We ran LC-ωPBE-D3(BJ)/SMD//B3LYP-D4 on the aqueous cleavage of the Si-O bond of Si(OSiH3)3-OSiH3 (a cluster model of SiO2) by H3PO4 with H3O⁺ (3 further explicit waters, etchant at 1 mol/L, its parts already together, associative path) (remark: this method missed its lab check; the change with temperature is unreliable) and found that its log10 of the Eyring rate per bond in s⁻¹ (80 °C, 1 mol/L of preassociated etchant) is -0.3 and its log10 of the Eyring rate per bond in s⁻¹ (160 °C, 1 mol/L of preassociated etchant) is 0.0. We ran PBEsol on rescaled r2SCAN geometries on the O-S pair (O off-centre on a vacant Ir site and S off-centre on a vacant Ir site) in cubic Ir (Fm-3m) (supercell of 108 sites, O and S 2.82 Å apart on sites 2.72 Å apart, no host atom adjacent to both, 3 Ir around O, 4 Ir around S) (remark: the same calculation in r2SCAN missed its lab check on indium's pairs in Cu and Ag; may include binding to the vacancies beside the guests) and found that its binding energy (positive if they attract) is 0.855 eV. We ran PBEsol on rescaled r2SCAN geometries on cleavage on the (110) plane of cubic ZnCu (Pm-3m) (copper and zinc in the top layer of each fracture surface, split between planes spaced 2.06 Å apart) (remark: not checked against measurements) and found that its relaxed work of separation (both faces together, in the 1×1 cell) is 2.76 J/m², its rigid work of separation (both faces together, unrelaxed) is 2.82 J/m² and its peak traction (in rigid separation, estimated at r2SCAN's peak opening) is 19.8 GPa. When cleavage on the (100) plane of ZrO2 (P42/nmc) (tetragonal structure, cut between atomic planes 1.80 Å apart, with Zr and O outermost on both sides) is calculated with r²SCAN (remark: not checked against measurements; may depend on the slab's thickness), the relaxed work of separation (both faces together, in the 1×1 cell) is 2.85 J/m².